First-principles data

Formula  System  Theory  Remark  Activation barrier from the separately adsorbed reactants [eV]
RuCl2(CO)3* + Al* → RuCl(CO)3* + AlCl* on Ru(0001)  -  RPBE//rev-vdW-DF2  -  0.24
surface reaction Al(CH3)2(ads) + MoF6(ads) → Al(CH3)2F(ads) + MoF5(ads) on Mo(110)  -  RPBE//rev-vdW-DF2  an adsorbed state has a lower form, perhaps behind a barrier; only an estimate, as no saddle converged; the top lies below the separated reactants or products  -0.02
the reaction cyclo[CCCH2CH2CCHCH2CH2]* + O* → cyclo[CCCH2CH2CHCCH2CH]* + OH* on Ir(211)  -  optB88-vdW//rev-vdW-DF2  the same calculation in rev-vdW-DF2 missed its lab check; the barrier may be too low, as DFT didn't follow the whole path  2.29
the reaction RhCl(CO)2* + O* → RhCl(CO)* + CO2* on Rh(111) precovered with 9.9 O per nm²  1.01 nm² cell  r2SCAN+rVV10//rev-vdW-DF2  the same calculation in rev-vdW-DF2 missed its lab check on clean surfaces' barriers; the layer rearranges into a higher form than its reference, and a lower one may exist; the search may have missed a lower arrangement of the layer; the barrier may be too low, as DFT didn't follow the whole path; DFT didn't follow the whole path; the slab's lower magnetic state isn't used  1.21